a free-standing (-111) film of 6 cation layers cut from monoclinic (P21/c) HfO2, bare, doped with 2 Nd for Hf and 1 O vacancy per 44 Å² cell, dopants in the second cation layer by r2SCAN+rVV10 (remark: not checked against measurements) => solution energy (taking up hexagonal Nd2O3 and giving off monoclinic HfO2) 0.660 eV per Nd, dopant-induced shift in the vacuum-level step ΔE_vac (dopant side minus far side) 0.08 eV